Computed values

- acetic acid adsorbed on bare Ge(100), with buckled dimers (p(2×2)), coverage 0.78 per nm², intact: r2SCAN+rVV10 shortest O_ads–Ge_surf bond distance 2.04 angstrom, largest change in C-O bond length on adsorption -0.054 angstrom, largest change in O-H bond length on adsorption 0.041 angstrom, largest change in C-C bond length on adsorption -0.010 angstrom